formula & symmetry & theory & bulk modulus [GPa] \\
\hline
Y$_4$Po$_3$Te & Pm-3m, #221 & r2SCAN & 59 \\